crystal & space group & system & method & result \\
\hline
HfIr5Al4 & P4/mmm & (110) face, 6.3 Å film & r2SCAN & mean nearest-neighbor separation 2.592 Å; slab thickness between the outermost nuclei 4.833 Å; minimum distance between any two atoms 2.528 Å \\
YMnPdSi2 & - & (100)-oriented film, about 8 Å thick, with Cu for the outermost Mn & PBEsol & mean nearest-neighbor separation 2.471 Å; thickness excluding van der Waals radii 6.307 Å; shortest interatomic distance between a substituted site and the remainder of the film 2.287 Å \\
LaScPd2 & P4/mmm & (110) face, 11.9 Å film & r2SCAN & mean nearest-neighbor separation 2.810 Å; slab thickness between the outermost nuclei 10.31 Å; minimum distance between any two atoms 2.660 Å \\
RhZn2Ga & P63/mmc & (0001) surface, 4.0 Å film & r2SCAN & mean nearest-neighbor separation 2.449 Å; slab thickness between the outermost nuclei 2.482 Å; minimum distance between any two atoms 2.415 Å \\
TiRhZn & P-3m1 & (11-20) face, 6.5 Å film & r2SCAN & mean nearest-neighbor separation 2.523 Å; slab thickness between the outermost nuclei 4.592 Å; minimum distance between any two atoms 2.398 Å \\
IrRhCo2 & I-4m2 & (100) face, 5.4 Å film & r2SCAN & mean nearest-neighbor separation 2.569 Å; slab thickness between the outermost nuclei 3.667 Å; minimum distance between any two atoms 2.561 Å \\
TiSe & P-6m2 & (11-20) face, 10.1 Å film & r2SCAN & mean nearest-neighbor separation 2.558 Å; slab thickness between the outermost nuclei 9.106 Å; minimum distance between any two atoms 2.518 Å \\
PtAg3 & C2/m & (010) surface, 4.2 Å film & r2SCAN & mean nearest-neighbor separation 2.752 Å; slab thickness between the outermost nuclei 2.818 Å; minimum distance between any two atoms 2.528 Å \\
HfGa2 & Cmmm & (100) surface, 5.9 Å film & r2SCAN & mean nearest-neighbor separation 2.760 Å; slab thickness between the outermost nuclei 4.366 Å; minimum distance between any two atoms 2.702 Å \\
Pt5Al & C2/m & (110) face, 10.9 Å film & r2SCAN & mean nearest-neighbor separation 2.615 Å; slab thickness between the outermost nuclei 9.720 Å; minimum distance between any two atoms 2.511 Å \\
ordered ScSe0.8S0.2 & I4/m & (110) face, 12.0 Å film & r2SCAN & mean nearest-neighbor separation 2.580 Å; slab thickness between the outermost nuclei 11.17 Å; minimum distance between any two atoms 2.443 Å \\
BiF3 & Cmcm & (100) face, 9.5 Å film & r2SCAN & mean nearest-neighbor separation 2.233 Å; slab thickness between the outermost nuclei 7.559 Å; minimum distance between any two atoms 2.160 Å \\
RbHgTlCl6 & P312 & (11-20) face, 3.4 Å film & PBEsol & mean nearest-neighbor separation 2.511 Å; slab thickness between the outermost nuclei 3.379 Å; minimum distance between any two atoms 2.324 Å \\
LuNi & Pnma & (010) surface, 6.0 Å film & r2SCAN & mean nearest-neighbor separation 2.556 Å; slab thickness between the outermost nuclei 3.873 Å; minimum distance between any two atoms 2.399 Å \\
MnFe2Ni3 & C2/m & (100) surface, 14.9 Å film & r2SCAN & mean nearest-neighbor separation 2.428 Å; slab thickness between the outermost nuclei 13.79 Å; minimum distance between any two atoms 2.296 Å \\
ordered Ga0.8Al0.2As & Imm2 & (100) face, 6.0 Å film & r2SCAN & mean nearest-neighbor separation 2.439 Å; slab thickness between the outermost nuclei 4.477 Å; minimum distance between any two atoms 2.424 Å \\
LaNiGa & P6_3/mmc & (11-20) face, 4.3 Å film & r2SCAN & mean nearest-neighbor separation 2.522 Å; slab thickness between the outermost nuclei 2.708 Å; minimum distance between any two atoms 2.364 Å \\
geikielite (MgTiO3) & R-3 & (10-11) surface, 16.7 Å film & HSE06 & mean nearest-neighbor separation 1.873 Å; slab thickness between the outermost nuclei 16.06 Å; minimum distance between any two atoms 1.728 Å \\
Ti4Ru5Ge & P4/mmm & (101) face, 6.0 Å film & r2SCAN & mean nearest-neighbor separation 2.449 Å; slab thickness between the outermost nuclei 5.067 Å; minimum distance between any two atoms 2.385 Å \\
Sc5ZrIn4 & P4/mmm & (110) face, 9.3 Å film & r2SCAN & mean nearest-neighbor separation 3.039 Å; slab thickness between the outermost nuclei 7.403 Å; minimum distance between any two atoms 2.960 Å \\
ScNi2Zn & P4/mmm & (110) face, 6.6 Å film & r2SCAN & mean nearest-neighbor separation 2.503 Å; slab thickness between the outermost nuclei 4.731 Å; minimum distance between any two atoms 2.388 Å \\
YRhAl4Ge2 & R-3m & (11-20) face, 6.1 Å film & r2SCAN & mean nearest-neighbor separation 2.545 Å; slab thickness between the outermost nuclei 4.452 Å; minimum distance between any two atoms 2.431 Å \\
Ca3W2N6 & I4/mmm & (101) face, 7.6 Å film & r2SCAN & mean nearest-neighbor separation 2.011 Å; slab thickness between the outermost nuclei 7.583 Å; minimum distance between any two atoms 1.797 Å \\
SrCrF6 & R-3m & (11-20) face, 7.1 Å film & r2SCAN & mean nearest-neighbor separation 1.919 Å; slab thickness between the outermost nuclei 6.190 Å; minimum distance between any two atoms 1.775 Å \\